crystal & space group & system & method & remark & result \\
\hline
the gas-phase dissociative ionization e⁻ + GeH3(hmds) → GeH2(hmds)⁺ + H + 2 e⁻ & - & hmds: bis(trimethylsilyl)amido & B2GP-PLYP-D3(BJ)//ωB97X-D3(BJ) & not checked against measurements & thermochemical reaction threshold ΔE(0 K) 9.57 eV \\
GaN(10-10):NH$_{2}$,H (one NH$_{2}$ per top Ga, one H per top N) + 1.0 HCl nm⁻² & - & 0.99 nm² cell & r2SCAN+rVV10 & from a provisional projection & ICOHP(H-N), mean for added H bonded to 1 N -8.55 eV; avg. H-N bond order from ICOBI, added H on 1 N 0.76 \\
the intermediate in the aqueous cleavage of the Si-O bond of Si(CH2Cl)(CH3)2-OSiH3 (a cluster model of a silylated oxide or low-k film) by HF2⁻ & - & 3 further explicit waters, etchant at 1 mol/L, associative path; at this point: adduct & B3LYP-D4/C-PCM & - & Si(central)–O(leaving) bond length 1.781 angstrom; length of the new Si-F bond 2.007 angstrom; new bond–leaving group bond angle 175 deg \\
hydrogen-doped Ga$_{2}$O$_{3}$ in the α (R-3c) phase (H on 2.08% of O sites, 1.3×10²¹ H atoms per cm³) & - & periodic array of neutral dopants, at the undoped r2SCAN lattice, no spin-orbit coupling & TASK on r2SCAN geometries & not checked against measurements; the Fermi level is uncertain & E$_{F}$ − E$_{C}$ 0.788 eV \\
gas-phase dissociative ionization e⁻ + CoF(iPr-amd) → Co(iPr-amd)⁺ + F + 2 e⁻ & - & iPr-amd: N,N'-diisopropylacetamidinato & B2GP-PLYP-D3(BJ)//ωB97X-D3(BJ) & not checked against measurements & thermochemical reaction threshold ΔE(0 K) 11.46 eV \\
attack of HF$_{2}$⁻ on SiF$_{3}$-CH$_{2}$Si(OH)$_{3}$ (a cluster representing SiC or SiCO) with Si–C cleavage in water & - & 3 further explicit waters, etchant at 1 mol/L, associative path & ωB97M-V/SMD//B3LYP-D4 & this method missed its lab check & G(product complex) − G(separated reactants) at 25 °C -140.1 kJ/mol \\
fluorinated wurtzite ZnO(10-10), with 11.9 F per nm² & - & ligand transfer F* + Al(CH3)3 → CH3* + AlF(CH3)2, which hands CH3 to a top Zn atom (originally bonded to 4 F and 1 O; already with 1 CH3 in place of as many F; already 4.5 Å from its original site), 1.34 nm² cell & HSE06-D3(BJ)//r2SCAN+rVV10 & r2SCAN+rVV10 missed its lab check on barriers; a higher saddle may lie on the way; a lower path may exist; a more strongly bound state lies off this path; the barrier may be largely the molecule's release from another site; the surface is metastable, as it has a lower form & highest overall barrier between any state and a later state, with the desorption step counted 1.53 eV \\
AlCl3 on the Al/Ni-terminated (110) surface of NiAl at an initial CO coverage of 8.5 nm⁻² & - & in-plane cell area 0.94 nm² & RPBE//rev-vdW-DF2 & the same calculation in rev-vdW-DF2 missed its lab check on clean surfaces; it binds differently on the clean surface & ΔE$_{ads}$ relative to the clean surface (positive = weaker adsorption) 1.95 eV \\
the reaction WF6* → WF5* + F* on Si-terminated tetragonal WSi2(112) precovered with 3.2 N(CH3)2 per nm² & - & 1.24 nm² cell & RPBE//rev-vdW-DF2 & the clean surface's value is doubtful; it binds differently on the clean surface & transition-state energy relative to that on the clean surface, both referenced to the gas phase 0.67 eV \\
polar orthorhombic (Pca21) HfO2 with Ca on 6.25% of the cation sites and compensating vacancies on 3.12% of the O sites & - & (001) film at +2% biaxial strain, one quasi-random Hf30Ca2O62 cell, uniform polarization reversal through the tetragonal structure & LDA & not checked against measurements & activation barrier for ferroelectric switching 51.8 meV per formula unit; reaction energy of polarization switching, E$_{final}$ − E$_{initial}$, without dopant rearrangement 31.5 meV per formula unit; ½ΔP on switching, c-axis component 42.3 μC/cm2 \\
CH$_{3}$CHOH adsorbed on the (110) face of molybdenum with an existing adlayer of 2.3 EtCp/nm² & - & 1.75 nm² cell & RPBE//rev-vdW-DF2 & the same calculation in rev-vdW-DF2 missed its lab check on clean surfaces; the clean surface's cell may differ in width & ΔE$_{ads}$ relative to the clean surface (positive = weaker adsorption) 0.47 eV \\
In-Ga-O in the amorphous phase (In:Ga at. ratio 1:5) & - & Ga atom (bonded to 5 O; 3.72 Å from the defect) at an O vacancy holding two H (charge +2; as one H on metal and a hydroxyl; the missing O was bonded to 3 Ga; nearest metals Ga at 1.9 Å, Ga at 2.2 Å, Ga at 2.3 Å, In at 3.5 Å and Ga at 3.7 Å) & r2SCAN & not checked against measurements; a learned potential made the glass; without the cell's charged background, about 0.2 eV higher per unit of positive charge; with the core hole its sign may differ & initial-state Ga 1s core-level shift (CLS) from the mean Ga binding energy in the defect-free film -0.32 eV; defect-induced initial-state shift in the Ga 1s binding energy of the same atom 0.00 eV \\
CH$_{3}$NCH$_{2}$(ads) on Ni$_{2}$Al$_{3}$(10-11) with Al termination & - & - & optB88-vdW//rev-vdW-DF2 & the same calculation in rev-vdW-DF2 missed its lab check & E$_{ads}$ (negative if bound) -2.59 eV; formation energy relative to CH$_{4}$(g), NH$_{3}$(g) and H$_{2}$(g) 0.45 eV \\
antipolar orthorhombic (Pbca) ZrO2 with La on 6.25% of the cation sites and compensating vacancies on 1.56% of the O sites & - & clamped to the polar phase's (001) plane at +1% biaxial strain, in its own lowest orientation, one quasi-random Zr30La2O63 cell & LDA & not checked against measurements & smallest pseudocubic lattice constant 4.981 angstrom; intermediate axis length of the pseudocubic unit cell 5.092 angstrom; maximum pseudocubic lattice parameter 5.291 angstrom \\
amorphous SiOCN with 11% H (modelled as Si40O40N18C10H14) & - & reaction Si-O + HCl → Si-Cl + H-O of one molecule with one Si-O bond, mean over 3 typical bonds & PBE0-D3(BJ) on r2SCAN+rVV10 geometries & the same calculation in r2SCAN+rVV10 missed its lab check on reaction energies; the glass is a bond-switching model; many such bonds gave no path; at some sites the attacked bond doesn't fully break & energy of reaction from the separated gas molecule and glass, negative when energetically favored 1.62 eV \\
arsenic vacancy near the interface of (110)-oriented In$_{0.5}$Ga$_{0.5}$As with Al$_{2}$O$_{3}$ & - & 0.6 Å into the In0.5Ga0.5As from interface 1, the upper (110) face of In0.5Ga0.5As against Al2O3, at a site bonded to 1 Al + 2 Ga + 1 In, Fermi level at the VBM of In0.5Ga0.5As, against grey As & r2SCAN & one site in one model; includes a wider rearrangement of the stack; not converged with the cell's size; not checked against measurements & defect formation energy E$_{f}$ for q = -1 1.15 eV \\
β-Si3N4(0001) with 6.0 OH and 6.0 NH per nm² & - & N atom (in C8H25N4Zr; bonded to H, 2 C and Zr) of reacted Zr(NMe2)4 (turned into C8H25N4Zr (with H from the slab, on O)), coverage 0.67 per nm² & r2SCAN ΔSCF on r2SCAN+rVV10 geometries & its lab check passed, but had no case like this; the surface is metastable, as it has a lower form; other products may be lower & N 1s binding energy (referenced to the vacuum level of the adsorbate-free surface, calibrated to one measured line) 405.84 eV; N 1s binding energy shift relative to the substrate peak 3.02 eV; initial-state term of ΔE$_{B}$(N 1s) relative to the substrate line 2.20 eV; final-state contribution to the N 1s core-level shift relative to the substrate peak 0.82 eV \\
bare TiSi$_{2}$ (001) substrate (C54 phase) & - & C atom (in C9H17N2Zr; bonded to H, 2 C and Zr; one of 5 alike) of reacted ZrCp(NMe2)3 (split into C9H17N2Zr (on Si and Ti) and C2H6N (on Ti)), coverage 0.64 per nm² & RPBE ΔSCF on r2SCAN+rVV10 geometries & its lab check passed, but had no case like this; the thin slab distorts; the surface is metastable, as it has a lower form; other products may be lower; a charge-transfer final state, so the main line may lie higher & BE(C 1s) relative to the Fermi edge with single-line experimental calibration 284.84 eV \\
zinc-blende ZnS & F-43m, No. 216 & substitutional C impurity at the Zn site (C$_\text{Zn}$) & HSE06 & - & minimum C–S interatomic distance in charge state +2 1.73 angstrom; off-centre displacement of the C atom at charge +2 0.67 angstrom; minimum C–S interatomic distance in charge state +1 1.78 angstrom; off-centre displacement of the C atom at charge +1 0.61 angstrom; minimum C–S interatomic distance in charge state 0 1.68 angstrom; off-centre displacement of the C atom at charge 0 1.72 angstrom \\
Ta diffusion along the Σ11 (113)[1-10] symmetric tilt grain boundary in fcc Rh & - & - & PBEsol & the same calculation in r2SCAN missed its lab check & solute segregation energy from the preferred site in bulk rhodium (negative for binding) -0.05 eV \\
amorphous Ga-Zn oxide (Ga:Zn = 2:1) & - & H atom (neighbours Ga at 1.64 Å (which has 4 O), Ga at 1.73 Å (4 O); nearest O at 2.33 and 2.53 Å) at an O vacancy holding one H (charge -1; as H on metal; the missing O was bonded to 3 Ga; nearest metals Ga at 1.5 Å, Ga at 2.0 Å, Zn at 2.7 Å, Ga at 2.8 Å and Zn at 3.4 Å) & LAK on r2SCAN geometries & such values missed their lab check, which had only other elements; a learned potential made the glass; metals trap two of the electrons & nuclear quadrupole coupling constant C_Q of ²H 0.085 MHz; EFG asymmetry parameter η 0.27 \\
Si$_{2}$H$_{6}$ on Ni/Si-terminated NiSi(111) with 2.6 preadsorbed PF$_{3}$ per nm² & - & 1.16 nm² cell & RPBE//rev-vdW-DF2 & the same calculation in rev-vdW-DF2 missed its lab check on clean surfaces; an adsorbed state may be short-lived; it binds differently on the clean surface & ΔE$_{ads}$ relative to the clean surface (positive = weaker adsorption) -0.03 eV \\
A-La$_{2}$O$_{3}$ & - & substitutional Ni impurity at the La site (Ni$_\text{La}$), net spin 2 μB at charge -1 and 1 μB at charge -2, in a metastable form at charge -1 & HSE06 & it has rearranged away from the named sites; the host also self-traps holes; such barriers missed their lab check, and real ones can be far lower & height of the crossing point above the initial-state minimum in the configuration coordinate diagram, hole capture at q = -2 1.06 eV; nonradiative hole capture barrier in the Marcus approximation, charge state -2 before capture 0.92 eV \\
rearranged form of amorphous SiO2 with F & - & one impact of a neutral 25 eV H atom, incident along the normal, on a line that passes 0.56 Å from F 1.4 Å below the top and 0.92 Å from Si 2.3 Å below the top, slab at 0 K, depths below the host's highest atom, negative above it & r2SCAN molecular dynamics & one trajectory, not a mean; a learned potential made the glass & instantaneous depth of the bombarding particle 6.2 fs into the trajectory 1.96 angstrom; instantaneous depth of the bombarding particle 7.2 fs into the trajectory 2.22 angstrom; instantaneous depth of the bombarding particle 19.7 fs into the trajectory 3.42 angstrom; instantaneous depth of the bombarding particle 26.8 fs into the trajectory 2.97 angstrom; instantaneous depth of the bombarding particle 33 fs into the trajectory 1.18 angstrom; instantaneous depth of the bombarding particle 50.6 fs into the trajectory 0.68 angstrom \\